Simulation summary

Ba2Sc2O5 (space group Ima2); r²SCAN; mass density 5.03 g/cc; formation energy with respect to competing phases 33 meV per atom; E_coh 6.33 eV/atom